DFT results

transition-state theory on r²SCAN+rVV10 predicts that the reaction [C2H5O]* + Hf(NMe2)4 → NMe2* + [C2H5O]Hf(NMe2)3 (Hf(NMe2)4 = tetrakis(dimethylamido)hafnium) at a full inhibitor layer of ethanol (bound by EtOH + OH* → C2H5O* + H2O; 4.5 per nm²) on hydroxylated monoclinic ZrO2(-111), with 4.5 bridging OH per nm² (1.33 nm² cell, gas at 10 Pa) (remark: not checked against measurements; from a constrained structure, not a true saddle; with estimated vibrations) has a k_B T² d ln k/dT for the reaction from the adsorbed state at 250 °C of 1.29 eV, a log10 of the first-order pre-exponential factor for reaction of the adsorbed species in s⁻¹ at 250 °C of 7.1, a log10[k(250 °C)/s⁻¹] for the adsorbed precursor state reacting of -5.4 and a log10 of the reaction probability per surface collision at 250 °C of -19.3.
transition-state theory on r²SCAN+rVV10 gives the reaction O-H* + MoCl5 → O-MoCl4* + HCl at a full inhibitor layer of 3-hexyne (bound by hexyne + H* → C6H11*; 2.7 per nm²), less one molecule per cell, on amorphous TiO2 with 4.1 OH per nm² (1.46 nm² cell, gas at 10 Pa) (remark: not checked against measurements; an unconfirmed saddle; its electronic state is in doubt; one patch of a glass that a learned potential made; with estimated vibrations) a k_B T² d ln k/dT for the reaction from the adsorbed state at 400 °C of 1.12 eV, a log10 of the first-order pre-exponential factor for reaction of the adsorbed species in s⁻¹ at 400 °C of 13.2, a log10[k(400 °C)/s⁻¹] for the adsorbed precursor state reacting of 4.8, a lg(k_rev/s⁻¹), T = 400 °C of 11.0 and a log10 of the reaction probability per surface collision at 400 °C of -1.4.
transition-state theory on optB88-vdW//r²SCAN+rVV10 predicts that the reaction [C6H6N]* + Mo(cht)(CO)3 → [C6H6N]Mo(cht)(CO)2* + CO (Mo(cht)(CO)3 = tricarbonyl(cycloheptatriene)molybdenum) at a full inhibitor layer of aniline (bound by aniline + OH* → C6H6N* + H2O; 4.5 per nm²), less one molecule per cell, on amorphous Al₂O₃ with 7.2 OH/nm² (1.11 nm² cell, gas at 10 Pa) (remark: not checked against measurements; a spectator ligand has slipped on or left its metal; from a constrained structure, not a true saddle; one patch of a glass that a learned potential made; the slab has a lower form; with estimated vibrations) has a k_B T² d ln k/dT for the reaction from the adsorbed state at 250 °C of 2.16 eV, a log10[k(250 °C)/s⁻¹] for the adsorbed precursor state reacting of -8.9 and a log10 of the reaction probability per surface collision at 250 °C of -19.7.
transition-state theory on optB88-vdW//r²SCAN+rVV10 gives the reaction HfCl4 → HfCl3* + Cl* on clean (001) surface of C54-type TiSi₂ (1.57 nm² cell, gas at 10 Pa) (remark: r2SCAN+rVV10 missed its lab check on sticking probabilities; an unconfirmed saddle; other bonds change too; the saddle may be that of another motion; the slab has a lower form; with estimated vibrations) a k_B T² d ln k/dT for the reaction from the adsorbed state at 250 °C of 0.13 eV, a log10[k(250 °C)/s⁻¹] for the adsorbed precursor state reacting of 12.3 and a lg(r_f / s⁻¹) per site, reverse reaction excluded, T = 250 °C of 4.1.
transition-state theory on rev-vdW-DF2//r²SCAN+rVV10 gives the reaction MoCl5 → MoCl4* + Cl* at a full inhibitor layer of butanethiol (bound by BuSH → C4H9S* + ½ H2; 5.9 per nm²) on bare (110) face of molybdenum (1.54 nm² cell, gas at 10 Pa) (remark: not checked against measurements; each molecule is taken to wait as the bound ion; from a constrained structure, not a true saddle; the adsorbed precursor is ionized, so this holds only at about one per cell; the inhibitors move aside, over an unknown barrier; the top may be a constrained point on the way into the layer; with estimated vibrations) a k_B T² d ln k/dT for the reaction from the adsorbed state at 400 °C of 2.13 eV, a log10[k(400 °C)/s⁻¹] for the adsorbed precursor state reacting of -3.6 and a lg(r_f / s⁻¹) per site, reverse reaction excluded, T = 400 °C of -7.5.
transition-state theory on HSE06-D3(BJ)//r²SCAN+rVV10 gives the reaction O-H* + HfCl4 → O-HfCl3* + HCl on amorphous WO3 with 4.1 OH per nm² (a model of tungsten's native oxide) (1.46 nm² cell, gas at 10 Pa) (remark: r2SCAN+rVV10 missed its lab check on sticking probabilities; one patch of a glass that a learned potential made) a k_B T² d ln k/dT for the reaction from the adsorbed state at 250 °C of 0.41 eV, a log10[k(250 °C)/s⁻¹] for the adsorbed precursor state reacting of 8.7, a lg(k_rev/s⁻¹), T = 250 °C of 10.7 and a log10 of the reaction probability per surface collision at 250 °C of 0.0.
transition-state theory on ωB97M-V//r²SCAN+rVV10 gives the reaction [C2H3O2]* + HfCp2Cl2 → Cl* + [C2H3O2]Hf(C5H5)2Cl* (HfCp2Cl2 = dichlorobis(cyclopentadienyl)hafnium) at a full inhibitor layer of acetic acid (bound by AcOH + OH* → C2H3O2* + H2O; 6.7 per nm²) on amorphous HfO₂ with 6.7 OH/nm² (1.19 nm² cell, gas at 10 Pa) (remark: not checked against measurements; a higher saddle may lie on the way; an unconfirmed saddle; one patch of a glass that a learned potential made; with estimated vibrations) a k_B T² d ln k/dT for the reaction from the adsorbed state at 250 °C of 1.37 eV, a log10[k(250 °C)/s⁻¹] for the adsorbed precursor state reacting of -1.5 and a lg(r_f / s⁻¹) per site, reverse reaction excluded, T = 250 °C of -5.9.
transition-state theory on rev-vdW-DF2//r²SCAN+rVV10 gives the reaction [C4H9O3P]H* + Ru(EtCp)2 → [C4H9O3P]Ru(EtCp)* + EtCpH (Ru(EtCp)2 = bis(ethylcyclopentadienyl)ruthenium) at a full inhibitor layer of butylphosphonic acid (bound by BuPO3H2 + OH* → PC4H10O3* + H2O; 5.6 per nm²) on Cu₂O(100) slab with 5.6 bridge-bonded OH per nm² (native Cu oxide model) (1.43 nm² cell, gas at 10 Pa) (remark: not checked against measurements; a surface atom is drawn up, over an unknown barrier; crowded by its periodic images; from a constrained structure, not a true saddle; with estimated vibrations) a k_B T² d ln k/dT for the reaction from the adsorbed state at 250 °C of 8.29 eV and a log10[k(250 °C)/s⁻¹] for the adsorbed precursor state reacting of -65.8.
transition-state theory on HSE06-D3(BJ)//r²SCAN+rVV10 gives the reaction N-H* + MoCl5 → N-MoCl4* + HCl at a full inhibitor layer of benzotriazole (bound by benzotriazole + NH2* → C6H4N3* + NH3; 3.4 per nm²), less one molecule per cell, on amorphous Si₃N₄ with surface densities of 4.3 NH₂ and 4.3 NH per nm² (1.16 nm² cell, gas at 10 Pa) (remark: not checked against measurements; from a constrained structure, not a true saddle; its edge-sharing tetrahedra may be unusually reactive; one patch of a glass that a learned potential made; the products lie above the transition state; the slab has a lower form; with estimated vibrations) a k_B T² d ln k/dT for the reaction from the adsorbed state at 400 °C of 0.49 eV, a log10[k(400 °C)/s⁻¹] for the adsorbed precursor state reacting of 9.6 and a log10 of the reaction probability per surface collision at 400 °C of -0.1.
transition-state theory on r²SCAN+rVV10 predicts that the reaction [C4H10O3P]* + Ru(chd)(CO)3 → [C4H10O3P]Ru(chd)(CO)2* + CO (Ru(chd)(CO)3 = tricarbonyl(1,3-cyclohexadiene)ruthenium) at a full inhibitor layer of butylphosphonic acid (bound by BuPO3H2 + OH* → PC4H10O3* + H2O; 0.7 per nm²) on methylated amorphous SiO2 (a model of SiOCH), with 2.8 Si-CH3 and 1.4 OH per nm² (1.45 nm² cell, gas at 10 Pa) (remark: not checked against measurements; an unconfirmed saddle; one patch of a glass that a learned potential made; the slab may have a lower form; with estimated vibrations) has a k_B T² d ln k/dT for the reaction from the adsorbed state at 250 °C of 2.54 eV, a log10 of the first-order pre-exponential factor for reaction of the adsorbed species in s⁻¹ at 250 °C of 11.5, a log10[k(250 °C)/s⁻¹] for the adsorbed precursor state reacting of -12.9, a lg(k_rev/s⁻¹), T = 250 °C of 2.3 and a log10 of the reaction probability per surface collision at 250 °C of -25.5.
transition-state theory on optB88-vdW//r²SCAN+rVV10 predicts that the reaction HfCp(NMe2)3 → C11H22HfN3* + H* (by C-H scission; HfCp(NMe2)3 = (cyclopentadienyl)tris(dimethylamido)hafnium) at a full inhibitor layer of isopropanol (bound by iPrOH → C3H7O* + ½ H2; 4.0 per nm²) on bare (110) face of tungsten (1.48 nm² cell, gas at 10 Pa) (remark: not checked against measurements; the top may be a constrained point on the way into the layer; with estimated vibrations) has a k_B T² d ln k/dT for the reaction from the adsorbed state at 250 °C of 2.02 eV, a log10[k(250 °C)/s⁻¹] for the adsorbed precursor state reacting of -11.2, a lg(k_rev/s⁻¹), T = 250 °C of 7.8 and a log10 of the reaction probability per surface collision at 250 °C of -22.3.
transition-state theory on r²SCAN+rVV10 gives the reaction RuCp2 → C10H9Ru* + H* (by C-H scission, on the surface's metal atoms; RuCp2 = bis(cyclopentadienyl)ruthenium) at a full inhibitor layer of bis(dimethylamino)dimethylsilane (bound by SiMe2(NMe2)2 → SiC4H12N* + C2H6N*; 1.1 per nm²) on clean TiN(100) (1.78 nm² cell, gas at 10 Pa) (remark: not checked against measurements; its electronic state is in doubt; with estimated vibrations) a k_B T² d ln k/dT for the reaction from the adsorbed state at 250 °C of 1.66 eV, a log10 of the first-order pre-exponential factor for reaction of the adsorbed species in s⁻¹ at 250 °C of 12.8 and a log10[k(250 °C)/s⁻¹] for the adsorbed precursor state reacting of -3.2.